wurtzite ZnO (space group P63mc), Pt on Zn's site, net spin 1 μB at charge +1 and 0 μB at charge 0 / HISS + one-dimensional multiphonon theory with HSE06 coupling (remark: the spin is unsure; near or past the s-wave limit, so it only shows fast capture; such values missed their lab check badly, and real capture can be far faster) / direct non-radiative multiphonon capture cross-section for electrons at 300 K, defect initially in charge state +1 2.6e-13 cm²
fluorinated monoclinic HfO2(-111) surface with 18.3 F atoms per nm², one impact of a neutral 25 eV F atom, incident along the normal, aimed at a point 0.1 Å from the highest Hf atom, on a line that passes 0.54 Å from F 1.8 Å above the top and 0.10 Å from Hf at the top, slab at 0 K, depths below the host's highest atom, negative above it / r2SCAN molecular dynamics (remark: one trajectory, not a mean) / lattice kinetic energy of the slab at time 25.7 fs 12.63 eV / lattice kinetic energy of the slab at time 33.2 fs 8.50 eV / lattice kinetic energy of the slab at time 56.8 fs 11.95 eV / lattice kinetic energy of the slab at time 114.6 fs 6.86 eV / lattice kinetic energy of the slab at time 142.3 fs 7.67 eV / lattice kinetic energy of the slab at time 225.9 fs 6.41 eV